With DFT-PBEsol, we obtain for InAgZr2 in Cmmm a Poisson's ratio (Hill average) of 0.324, a longitudinal speed of sound in a polycrystal of 4.513 km/s, a transverse speed of sound in a polycrystal of 2.305 km/s and an elastic Debye temperature of 282.4 K. With MACE-MPA-0 (machine-learned potential), we obtain for ordered Sr0.75Ca0.25S in Pm-3m a Poisson's ratio (Hill average) of 0.225, a longitudinal speed of sound in a polycrystal of 5.397 km/s, a transverse speed of sound in a polycrystal of 3.215 km/s and an elastic Debye temperature of 354.1 K. Calculations on SnMn2Sr2Ge in Imma with DFT-PBEsol (remark: not the ground state) yield a Poisson's ratio (Hill average) of 0.256, a longitudinal speed of sound in a polycrystal of 3.666 km/s, a transverse speed of sound in a polycrystal of 2.099 km/s and an elastic Debye temperature of 238.9 K. Calculations on Al4NbZr in F-43m with optB86b-vdW yield a Poisson's ratio (Hill average) of 0.210, a longitudinal speed of sound in a polycrystal of 7.239 km/s, a transverse speed of sound in a polycrystal of 4.385 km/s and an elastic Debye temperature of 565.0 K. Calculations on NiRuMoW in Pmmm with DFT-PBEsol yield a Poisson's ratio (Hill average) of 0.305, a longitudinal speed of sound in a polycrystal of 5.952 km/s, a transverse speed of sound in a polycrystal of 3.150 km/s and an elastic Debye temperature of 439.0 K. With DFT-r2SCAN, we obtain for RhPSe in P213 a Poisson's ratio (Hill average) of 0.230, a longitudinal speed of sound in a polycrystal of 6.457 km/s, a transverse speed of sound in a polycrystal of 3.822 km/s and an elastic Debye temperature of 495.4 K. With DFT-PBEsol, we obtain for Zr6CuSn in Pm-3 a Poisson's ratio (Hill average) of 0.280, a longitudinal speed of sound in a polycrystal of 5.032 km/s, a transverse speed of sound in a polycrystal of 2.782 km/s and an elastic Debye temperature of 337.5 K. Calculations on Cu3HfSe4 in P-43m with PET-MAD-S 1.6 (machine-learned potential) yield a Poisson's ratio (Hill average) of 0.260, a longitudinal speed of sound in a polycrystal of 2.884 km/s, a transverse speed of sound in a polycrystal of 1.642 km/s and an elastic Debye temperature of 191.1 K. Calculations on AgBa2As in Fm-3m with DFT-PBEsol yield a Poisson's ratio (Hill average) of 0.245, a longitudinal speed of sound in a polycrystal of 3.281 km/s, a transverse speed of sound in a polycrystal of 1.908 km/s and an elastic Debye temperature of 201.2 K. Calculations on laurite (RuS2) (under 9 GPa pressure) with DFT-PBEsol yield a Poisson's ratio (Hill average) of 0.252, a longitudinal speed of sound in a polycrystal of 8.086 km/s, a transverse speed of sound in a polycrystal of 4.659 km/s and an elastic Debye temperature of 640.7 K. Calculations on PtNi3N in Pm-3m with DFT-HSE06 yield a Poisson's ratio (Hill average) of 0.310, a longitudinal speed of sound in a polycrystal of 5.561 km/s, a transverse speed of sound in a polycrystal of 2.920 km/s and an elastic Debye temperature of 442.1 K. In experiments on SnSe (Pnma), the longitudinal speed of sound is 2730 m/s (ultrasonic pulse echo) and the transverse speed of sound is 1250 m/s, or 1.25 km/s (ultrasonic pulse echo). In experiments on SnSe (orthorhombic, Pnma), the Debye temperature is 210 K (80 K). In experiments on SnSe (α, Pnma), the Poisson's ratio is 0.22. Calculations on rocksalt SnSe in Fm-3m with DFT-PBEsol yield a Poisson's ratio (Hill average) of 0.259, a longitudinal speed of sound in a polycrystal of 3.959 km/s, a transverse speed of sound in a polycrystal of 2.259 km/s and an elastic Debye temperature of 251.1 K. Calculations on Ni4RhNb in F-43m with DFT-PBEsol yield a Poisson's ratio (Hill average) of 0.293, a longitudinal speed of sound in a polycrystal of 6.430 km/s, a transverse speed of sound in a polycrystal of 3.480 km/s and an elastic Debye temperature of 507.3 K. With DFT-PBEsol, we obtain for ordered PdIn0.5Ga0.5 in P4/mmm a Poisson's ratio (Hill average) of 0.382, a longitudinal speed of sound in a polycrystal of 4.290 km/s, a transverse speed of sound in a polycrystal of 1.877 km/s and an elastic Debye temperature of 251.7 K. With DFT-r2SCAN, we obtain for ullmannite-type BiIrS a Poisson's ratio (Hill average) of 0.252, a longitudinal speed of sound in a polycrystal of 4.509 km/s, a transverse speed of sound in a polycrystal of 2.597 km/s and an elastic Debye temperature of 317.5 K. With DFT-PBEsol, we obtain for Cs2RuBr5Cl in I4mm a Poisson's ratio (Hill average) of 0.277, a longitudinal speed of sound in a polycrystal of 2.083 km/s, a transverse speed of sound in a polycrystal of 1.157 km/s and an elastic Debye temperature of 120.9 K. With PET-OMAD-S (machine-learned potential), we obtain for A15 AlMo3 a Poisson's ratio (Hill average) of 0.255, a longitudinal speed of sound in a polycrystal of 6.790 km/s, a transverse speed of sound in a polycrystal of 3.895 km/s and an elastic Debye temperature of 523.8 K. Calculations on PtCuW2 in Pmmm with DFT-PBEsol yield a Poisson's ratio (Hill average) of 0.358, a longitudinal speed of sound in a polycrystal of 4.730 km/s, a transverse speed of sound in a polycrystal of 2.224 km/s and an elastic Debye temperature of 306.5 K. Calculations on B2 CuPd in Pm-3m with DFT-r2SCAN yield a Poisson's ratio (Hill average) of 0.368. Calculations on La2CaSe4 in Fd-3m with DFT-PBEsol yield a Poisson's ratio (Hill average) of 0.402, a longitudinal speed of sound in a polycrystal of 3.596 km/s, a transverse speed of sound in a polycrystal of 1.457 km/s and an elastic Debye temperature of 152.7 K. Calculations on Rb2HfBr6 in Fm-3m with DFT-PBEsol yield a Poisson's ratio (Hill average) of 0.273, a longitudinal speed of sound in a polycrystal of 2.152 km/s, a transverse speed of sound in a polycrystal of 1.202 km/s and an elastic Debye temperature of 124.2 K. With DFT-HSE06, we obtain for AlIrV6 in Pm-3 a Poisson's ratio (Hill average) of 0.323, a longitudinal speed of sound in a polycrystal of 6.523 km/s, a transverse speed of sound in a polycrystal of 3.335 km/s and an elastic Debye temperature of 469.8 K. With DFT (LDA), we obtain for PdNb3 in Pm-3n a Poisson's ratio (Hill average) of 0.343, a longitudinal speed of sound in a polycrystal of 5.772 km/s, a transverse speed of sound in a polycrystal of 2.824 km/s and an elastic Debye temperature of 368.9 K. With DFT (LDA), we obtain for Sr2Ge in Fm-3m a Poisson's ratio (Hill average) of 0.262, a longitudinal speed of sound in a polycrystal of 3.815 km/s, a transverse speed of sound in a polycrystal of 2.167 km/s and an elastic Debye temperature of 219.8 K.